Formula  System  Method  Remark  Result
reaction CF3C(O)2CHC(CF3)O* → hfac* + O* on Ru(0001)  hfac: hexafluoroacetylacetonate  r2SCAN+rVV10//rev-vdW-DF2  not checked against measurements  ΔE of reaction with adsorbates at infinite separation -1.33 eV
cyclo[C(CHCH3)CCHCHCH]* ⟶ cyclo[C(CCH3)CCHCHCH]* + H* on NiSi2(111) with Si termination  -  r2SCAN+rVV10//rev-vdW-DF2  not checked against measurements  ΔE of reaction with adsorbates at infinite separation 0.43 eV
bare Ge(100), with buckled dimers (p(2×2))  surface Ge atom (bonded to 3 Ge, and to N of the adsorbate; 0.4 Å below the adsorbate-free surface's top heavy atom) beside the adsorbed product of the step SiMe3(NMe2) → SiMe3* + NMe2*, coverage 0.78 per nm²  PBEsol ΔSCF on r2SCAN+rVV10 geometries  its lab check passed, but had no case like this; a 3p hole stands in for the 3d one; the product may have lower forms  Ge 3d5/2 XPS peak position on a binding-energy scale zeroed at the adsorbate-free surface's vacuum level and calibrated with one measured line 33.96 eV; Ge 3d5/2 binding energy shift relative to the substrate peak 0.14 eV
aqueous-phase peroxyacetic acid oxidation of the Si-H bond in a Si(SiH3)(SnH3)(OH)-H cluster representing SiGeSn  3 additional explicit water molecules, 1 M etchant, single-step oxidation, alternative to the lowest pathway found  ωB97M-V/C-PCM//B3LYP-D4  this method missed its lab check; probably too high, as this functional overestimates saddles with a long O-O bond  ΔG‡ at 25 °C (maximum rise in G from the reactants or any prior minimum) 138.7 kJ mol⁻¹